Simulation summary

trigonal InGa5AsP5 [No. 156] / PET-MAD-S 1.6 (machine-learned potential) / lowest optical phonon at the zone centre (negative if imaginary): 38.00 cm⁻¹
monoclinic La2TaNbO8 (lanthanum tantalum niobium oxide) [No. 3] / MACE-MPA-0 (machine-learned potential) / lowest optical phonon at the zone centre (negative if imaginary): 96.86 cm⁻¹